First-principles data

Formula  Symmetry  Method  Maximum atomic magnetic moment μ_max [μ_B]  Magnetisation μ0M [T]  Unsigned degree of spin polarisation at EF [%]  Energetic preference for ferromagnetism over the lowest-lying alternative ordering [meV per magnetic atom]
TaFeAs4  Cm  PBE  1.33  0.00  0.0  -15